{"compound": "AgInS2", "space_group": "Pna21", "method": "r²SCAN + SOC", "remark": "The undoped crystal's own electrons and holes change the coefficient by 10 μV/K or more up to 10¹⁸ per cm³ at 900 K, and the second set's often at heavier doping and lower temperature too. Those values hang on the gap, and on giving electrons and holes the same relaxation time. r2SCAN usually makes a gap too narrow. HSE06 gives these bands a gap of 1.61 eV", "intrinsic Saa(600 K) [μV K⁻¹]": -604, "intrinsic Saa(900 K) [μV K⁻¹]": -431, "thermoelectric power of the undoped crystal parallel to the b axis at 600 K [μV K⁻¹]": -689, "thermoelectric power of the undoped crystal parallel to the b axis at 900 K [μV K⁻¹]": -468, "thermoelectric power of the undoped crystal parallel to the c axis at 600 K [μV K⁻¹]": -689, "thermoelectric power of the undoped crystal parallel to the c axis at 900 K [μV K⁻¹]": -455}
{"compound": "ordered GeSe0.875S0.125", "space_group": "P-1", "method": "HSE06 + SOC", "intrinsic S(900 K) along the σ_max axis [μV K⁻¹]": -462, "zero-doping Seebeck coefficient at 900 K in the second most conductive principal direction [μV K⁻¹]": -401, "thermoelectric power of the undoped crystal along its least conducting principal axis at 900 K [μV K⁻¹]": -330}
{"compound": "In2GaAlTe4", "space_group": "C2", "method": "HSE06 + SOC", "intrinsic S(600 K) along the σ_max axis [μV K⁻¹]": -633, "intrinsic S(900 K) along the σ_max axis [μV K⁻¹]": -470, "zero-doping Seebeck coefficient at 600 K in the second most conductive principal direction [μV K⁻¹]": 523, "zero-doping Seebeck coefficient at 900 K in the second most conductive principal direction [μV K⁻¹]": 427, "thermoelectric power of the undoped crystal along its least conducting principal axis at 600 K [μV K⁻¹]": 367, "thermoelectric power of the undoped crystal along its least conducting principal axis at 900 K [μV K⁻¹]": 336}
{"compound": "ZrS2", "space_group": "R-3m", "method": "r²SCAN + SOC", "remark": "The undoped crystal's own electrons and holes change the coefficient by 10 μV/K or more up to 10¹⁸ per cm³ at 900 K, and the second set's often at heavier doping and lower temperature too. Those values hang on the gap, and on giving electrons and holes the same relaxation time. r2SCAN usually makes a gap too narrow. HSE06 gives these bands a gap of 1.62 eV", "intrinsic Saa(600 K) [μV K⁻¹]": -668, "intrinsic Saa(900 K) [μV K⁻¹]": -411, "thermoelectric power of the undoped crystal parallel to the c axis at 600 K [μV K⁻¹]": 715, "thermoelectric power of the undoped crystal parallel to the c axis at 900 K [μV K⁻¹]": 544}
{"compound": "CdSnSbP", "space_group": "I212121", "method": "r²SCAN + SOC", "remark": "The undoped crystal's own electrons and holes change the coefficient by 10 μV/K or more up to 10¹⁸ per cm³ at 300 K, up to 10¹⁹ at 600 K and up to 10²⁰ at 900 K, and the second set's often at heavier doping and lower temperature too. Those values, of which some even have their sign reversed, hang on the gap, and on giving electrons and holes the same relaxation time. r2SCAN usually makes a gap too narrow. HSE06 gives these bands a gap of 0.28 eV", "300 K thermoelectric power (TEP) without doping [μV K⁻¹]": -75, "600 K thermoelectric power (TEP) without doping [μV K⁻¹]": -65, "900 K thermoelectric power (TEP) without doping [μV K⁻¹]": -72}
{"compound": "YAg2SbS4", "space_group": "P2/m", "method": "r²SCAN + SOC", "remark": "The undoped crystal's own electrons and holes change the coefficient by 10 μV/K or more up to 10¹⁸ per cm³ at 600 K and up to 10¹⁹ at 900 K, and the second set's often at heavier doping and lower temperature too. Those values hang on the gap, and on giving electrons and holes the same relaxation time. r2SCAN usually makes a gap too narrow. HSE06 gives these bands a gap of 0.79 eV", "300 K thermoelectric power (TEP) without doping [μV K⁻¹]": 51, "600 K thermoelectric power (TEP) without doping [μV K⁻¹]": 27, "900 K thermoelectric power (TEP) without doping [μV K⁻¹]": 7}
{"compound": "ZrP2", "space_group": "Pnma", "method": "r²SCAN + SOC", "remark": "The undoped crystal's own electrons and holes change the coefficient by 10 μV/K or more up to 10²¹ per cm³ at 300 K, up to 10²¹ at 600 K and up to 10²¹ at 900 K, and the second set's often at heavier doping and lower temperature too. Those values, of which some even have their sign reversed, hang on the overlap, and on giving electrons and holes the same relaxation time. r2SCAN can close a real gap. HSE06 gives these bands no gap", "intrinsic Saa(300 K) [μV K⁻¹]": -18, "intrinsic Saa(600 K) [μV K⁻¹]": -34, "intrinsic Saa(900 K) [μV K⁻¹]": -45, "thermoelectric power of the undoped crystal parallel to the b axis at room temperature [μV K⁻¹]": 19, "thermoelectric power of the undoped crystal parallel to the b axis at 600 K [μV K⁻¹]": 24, "thermoelectric power of the undoped crystal parallel to the b axis at 900 K [μV K⁻¹]": 21}
{"compound": "Ba2Ca2As2O", "space_group": "I4/mmm", "method": "HSE06 + SOC", "intrinsic Saa(600 K) [μV K⁻¹]": -91, "intrinsic Saa(900 K) [μV K⁻¹]": -102, "thermoelectric power of the undoped crystal parallel to the c axis at 600 K [μV K⁻¹]": -232, "thermoelectric power of the undoped crystal parallel to the c axis at 900 K [μV K⁻¹]": -199}